Computed values

the MoO₂(101) (P4₂/mnm)/CoSi₂(111) (Fm3̄m) interface was studied in r²SCAN+rVV10, where its W_sep equals 1.97 J/m^2 and its minimum atom–atom distance between film and substrate equals 1.68 Å.

Within r²SCAN+rVV10, the BaAg₂(112) (Imma)/SiC(110) (F4̄3m) interface is found to have a minimum atom–atom distance between film and substrate of 2.38 Å and an interface dipole barrier of -2.18 eV.

BN(110) (F4̄3m) with a Ru(101̄1) (P6₃/mmc) overlayer was studied in r²SCAN+rVV10 with HSE06 band edges (remark: this method failed a lab check: a barrier's change between two metals on one substrate), where its n-type Schottky barrier height equals 3.12 eV and its p-type Schottky barrier height equals 2.67 eV.

the Na(100) (Im3̄m)/LaCd(100) (Pm3̄m) interface was studied in r²SCAN+rVV10, where its W_sep equals 0.970 J/m^2, its minimum atom–atom distance between film and substrate equals 2.91 Å and its contact potential difference equals -1.28 eV.

Within r²SCAN+rVV10, Pbcn Mo2C(101) on P-62m CaAgAs(0001) is found to have a minimum atom–atom distance between film and substrate of 2.34 Å and an interface dipole barrier of 1.74 eV.

Within r²SCAN+rVV10, the Sn(100) (I4₁/amd)/ZrRh₃(111) (Pm3̄m) interface is found to have a W_sep of 2.93 J/m^2, a minimum atom–atom distance between film and substrate of 2.57 Å and a contact potential difference of -0.377 eV.

the ZnGa₂Se₄(100) (I4̄)/ZnO(112̄0) (P6₃mc) interface was studied in r²SCAN+rVV10, where its W_sep equals 0.372 J/m^2, its minimum atom–atom distance between film and substrate equals 2.60 Å and its interface dipole barrier equals -0.921 eV.

Within r²SCAN+rVV10, bilayer TiSiTe is found to have a normal stiffness K_n of 46.4 GPa/nm, an interfacial shear stiffness of 29.2 GPa/nm and a vertical distance between the layers' facing surface atoms of 3.08 Å.

Within r²SCAN+rVV10, the NiSb(101̄1) (P6₃/mmc)/InN(112̄0) (P6₃mc) interface (remark: this method failed a lab check: work of separation) is found to have a W_sep of 2.04 J/m^2.

Within r²SCAN+rVV10 with HSE06 band edges, Fd-3m Ge(111) on Fd-3m Si(111) is found to have a hole barrier from the film into the substrate of 0.861 eV and an electron barrier from the substrate into the film of 0.416 eV. As measured, the interface of Si with Ge has a valence band offset of 0.83 eV (in size, film, Ge pseudomorphically strained on Si, X-ray photoelectron spectroscopy) and a conduction band offset of 0.222 eV (in size, 298 K, n-Ge on p-Si heterojunction, capacitance-voltage).

Within HSE06 + spin-orbit coupling, the GaN/Ga₀.₄₃₇₅Al₀.₅₆₂₅N heterojunction, pseudomorphic on ZnO(0001) is found to have an electron barrier from the first layer into the second layer of 0.643 eV, a theoretical bandgap of the first layer of 3.04 eV and a theoretical bandgap of the second layer of 3.95 eV.

HfO₂(100) (P4₂/nmc) with a Pt(111) (Fm3̄m) overlayer, coincidence cell 4 was studied in r²SCAN+rVV10 with HSE06 band edges (remark: this method failed a lab check: a barrier's change between two metals on one substrate), where its n-type Schottky barrier height equals 3.36 eV and its p-type Schottky barrier height equals 2.94 eV. Measurements on Pt on HfO2 find a Schottky barrier for electrons of 3.3 eV (film, from band gap minus valence band offset, XPS) and a Schottky barrier for holes of 2.8 eV (film, 298 K, insulator valence band top to Pt Fermi level, XPS valence band spectra).

the La₂Ti₂SiO₉ (100) surface (C2/m, No. 12) was studied in r²SCAN, where its surface energy σ equals 1.1 J/m^2.

Within r²SCAN+rVV10, Pm-3m LaCd(100) on I-4 ZnIn2Te4(100) (remark: this method failed a lab check: work of separation) is found to have a W_sep of 2.09 J/m^2.

Within r²SCAN+rVV10 with HSE06 band edges, BaF₂(110) (Fm3̄m) with a Cu(111) (Fm3̄m) overlayer, coincidence cell 3 (remark: this method failed a lab check: a barrier's change between two metals on one substrate) is found to have an n-type Schottky barrier height of 3.64 eV and a p-type Schottky barrier height of 5.19 eV.

Within r²SCAN+rVV10, the NbB(010) (Cmcm)/HfZrO₄(001) (P1̄) [baddeleyite (001)] interface is found to have a minimum atom–atom distance between film and substrate of 1.97 Å and an interface dipole barrier of -0.332 eV.